First-principles data

Task: estimate the PBEsol result for Fe2CoNiB2 in Fmm2.
Answer: density of states within about 0.2 eV of the Fermi level 0.994 states/eV per atom, spin polarisation near the Fermi level -29.32 % and largest spin moment on one atom 1.664 μB

Task: estimate the LAK result for the scandium aluminum nitride Sc5Al3N8 in Cmm2.
Answer: computed widest gap near the Fermi level 1.222 eV and computed gap between filled and empty levels 1.222 eV

Q: What does PBEsol give for the (010) surface plane of hafnium tantalum niobium carbide HfTaNbC3 in Imm2 (9.0 Å thick layer)?
A: The work function is 3.55 eV.

Q: What does revPBE+D3(BJ) give for Cd_{In} (next to 3 As and 1 Sb) in Ga2In2As3Sb in Pm (1/8 substitution) (remark: doubtful: it includes the strain energy of another functional's geometry)?
A: The substitution energy is 0.53 eV.

Task: estimate the r2SCAN result for Cl substituting for O (site 2 of 2) in In3GaO6 in R3 (1 in 24).
Answer: computed widest gap near the Fermi level 1.485 eV and computed gap between filled and empty levels 0.000 eV

Q: What does PBE give for Ca3MgF8 in Pm-3m?
A: The density is 3.141 g/cm³, the mean distance to the nearest neighbour is 2.283 Å, the lattice constant a is 5.392 Å, the mean distance from Ca to its 8 nearest neighbours is 2.362 Å and the mean distance from Mg to its 8 nearest neighbours is 2.256 Å.

Task: estimate the r2SCAN result for Te substituting for Sb (site 3 of 6) in InGaSb2 in Cm (16.7% Te).
Answer: lattice constant a 23.63 Å, lattice constant b 4.524 Å, lattice constant c 7.852 Å, mean distance from the doped site to its 4 nearest neighbours 2.853 Å and change in volume per atom 3.176 %

Q: What does LAK give for Pb3S2Se in P-3m1 (remark: doubtful)?
A: The mean electron mass is 0.19 electron masses.